Calculated properties

When ZrO2 (P42/nmc) (+1% uniaxial strain along [100]) is calculated with r2SCAN, the computed bandgap energy is 4.53 eV. In the lab, unstrained ZrO2 (tetragonal, P42/nmc) shows a band gap of 5.8 eV.
We ran HSE06 on Be2Zn2TeS3 (Cm, No. 8) and found that its computed bandgap energy is 3.02 eV.
We ran PBEsol0 on SnCl4 (I-42m, No. 121) and found that its computed bandgap energy is 5.69 eV.
When RhAl5 (P-62m, No. 189) is calculated with HSE06, the computed bandgap energy is 0.00 eV.
When Hg2Zn5STe6 (R3m, No. 160) is calculated with HSE06, the computed bandgap energy is 0.52 eV.
We ran HSE06 on AgIn2PSe2 (I-4m2, No. 119) and found that its computed bandgap energy is 0.88 eV.
We ran LDA on In4Al2NSb2As3 (Pm, No. 6) and found that its computed bandgap energy is 0.00 eV.
We ran HSE06 on PbMg4TeS2Se2 (Cm, No. 8) and found that its computed bandgap energy is 2.07 eV.
When MgHf2Pt2 (Immm, No. 71) is calculated with revTPSS, the computed bandgap energy is 0.00 eV.
When Ag2CdGeS2Se2 (Fmm2, No. 42) is calculated with HSE06, the computed bandgap energy is 1.18 eV.
We ran LDA on ScZrZn4Ga2 (P-6m2) and found that its computed bandgap energy is 0.00 eV.
When LaRhF6 (R-3, No. 148) is calculated with AM05 (remark: doubtful: it relaxed to a cell whose proportions differ from the given one's by over 8%), the computed bandgap energy is 1.87 eV.
When pseudocubic Si3P4 (P-43m) is calculated with vdW-DF, the computed bandgap energy is 0.66 eV.
We ran evGW0@r2SCAN on Ba2LaAsO6 (Fm-3m, No. 225) and found that its computed bandgap energy is 5.95 eV.
When Ca4Ta2O9 (P63/m, No. 176) is calculated with HSE06, the computed bandgap energy is 6.13 eV.
When Ti4Pt4In2BiSb (I-4) is calculated with WC, the computed bandgap energy is 0.72 eV.
We ran r2SCAN on LiPtIn2 (Fm-3m, No. 225) and found that its computed bandgap energy is 0.00 eV.
We ran LDA on Be2Zn3S4Se (I-4m2, No. 119) (+2.4% shear strain between [100] and [001]) and found that its computed bandgap energy is 2.54 eV.
When CsRbLiSb (P21/m) is calculated with HSE06, the computed bandgap energy is 1.49 eV.
We ran HSE06 on BaSr2AlO (P4/mmm) and found that its computed bandgap energy is 0.00 eV.
When LiZrPdAl (F-43m, No. 216) is calculated with sX-LDA, the computed bandgap energy is 0.49 eV.
When HfTa3Si2 (Fmm2, No. 42) is calculated with HSE06, the computed bandgap energy is 0.00 eV.
When Ti2WGe2Si4 (C222) is calculated with HSE06, the computed bandgap energy is 0.00 eV.
We ran HSE06 on LiBaSeH (P4/nmm, No. 129) and found that its computed bandgap energy is 2.87 eV.
We ran r2SCAN on ordered Zr0.5Ti0.5N (P-3m1, No. 164) and found that its computed bandgap energy is 0.00 eV.
When K2ScBiTe4 (P2/m, No. 10) is calculated with HSE06, the computed bandgap energy is 2.13 eV.
We ran evGW0@r2SCAN on CsPbBr3 (R-3c) and found that its computed bandgap energy is 3.35 eV.
We ran HSE06 on Mo2PdIr5 (Amm2) and found that its computed bandgap energy is 0.00 eV.
When Rh3Ga (P63/mmc, No. 194) is calculated with PBEsol, the computed bandgap energy is 0.00 eV.
We ran rVV10 on Tl2Pb2S3 (C2/m, No. 12) (+2% biaxial strain in the (001) plane, other dimensions held) and found that its computed bandgap energy is 0.45 eV.
We ran HSEsol on NaCaCdBi (F-43m, No. 216) and found that its computed bandgap energy is 0.25 eV.
When Ag2Hg2P2Se5S3 (P1) is calculated with HSE06, the computed bandgap energy is 1.98 eV.